Computed values

La4N2O3 (C2/m, no. 12) by SevenNet-l3i5 (machine-learned potential) → ΔEf -2.45 eV per atom
Ca2CoCuO4 (Immm, no. 71), Immm atomic arrangement with 100% mixed pairs by r2SCAN+rVV10 → magnetization M 0.38 Bohr magnetons per atom
Mn7Os (I4/mmm, no. 139) by MS-B86bl → magnetization M 0.17 Bohr magnetons per atom
CrCl2 (chromium(II) chloride) (P21, no. 4) by DFT-LDA → magnetization M 0.00 Bohr magnetons per atom
VMo5Ge2 (P-4m2, no. 115) by MACE-MPA-0 (machine-learned potential) → ΔEf -0.20 eV per atom
YCo2As2 (I4/mmm, no. 139) by DFT (PBEsol) (remark: doubtful) → MAE per atom (> 0 for easy axis) 0.080 meV/atom
Hf2C (P-3m1, no. 164), keeping the Ta2C lattice by vdW-DF3-opt2 → average DOS within approximately ±0.2 eV of the Fermi level 0.565 states/eV per atom, Fermi-surface average of vF 3.526 10⁵ m/s
Hf6ZnBi2 (P-62m, no. 189) by hybrid DFT (HSE06) → ΔEf -0.26 eV per atom
Sr3TiFe2O9 (P4/mmm, no. 123), +1.6% axial strain in the [110] direction by DFT (PBEsol) → calculated band gap 0.00 eV
Co2NiPtAl4 (Pmm2) by MACE-MPA-0 (machine-learned potential) → lowest zone-center optical phonon frequency (negative if imaginary) 69.89 cm^-1
ordered Hg0.5Zn0.5Se (P63mc, no. 186) by DFT (PBEsol) → ΔEf -0.40 eV per atom
Pb3SnSeTe2S (Pmm2, no. 25), +0.8% (001) biaxial strain by rMS-RPBEl → calculated smallest direct gap 0.184 eV
Co2Cu2Ni (P-1, no. 2), P-1 atomic arrangement with 50% mixed pairs by EAM (force field) → atomic volume 11.3 Å³/atom
C3Cl6 (P-1) by sX-LDA → calculated band gap 4.09 eV
FeNi6Cu (P4/mmm, no. 123) by DFT (PBEsol) → magnetization M 0.74 Bohr magnetons per atom
ReWTe4 (P-3m1, no. 164) by r2SCAN+SOC → average DOS within approximately ±0.4 eV of the Fermi level 0.325 states/eV per atom, highest spin magnetic moment among all atomic sites 0.955 μ_B, max. abs. orbital moment on a single atom 0.066 μ_B